{"compound": "RhSbBr₆", "space_group": "C2, monoclinic", "method": "r²SCAN+rVV10", "nearest neighbours (Rh–Br) [Å]": 2.50, "nearest neighbours (Sb–Br) [Å]": 2.79}